Simulation summary

When monolayer MoS2, after adsorbing 2.9 H per nm² (1.40 nm² cell) is calculated with r²SCAN+rVV10 (remark: from a provisional projection), the mean H-Mo ICOHP (added H bonded to 3 Mo) is -1.79 eV and the mean H-Mo bond order ICOBI (added H bonded to 3 Mo) is 0.25.
We ran r²SCAN+rVV10 on initially unpassivated molybdenum (110) surface with hydrogen adsorbed to an areal density of 10.7 atoms/nm² (0.84 nm² cell) (remark: from a provisional projection) and found that its mean H-Mo ICOHP (added H bonded to 3 Mo) is -1.58 eV and its mean H-Mo bond order ICOBI (added H bonded to 3 Mo) is 0.23.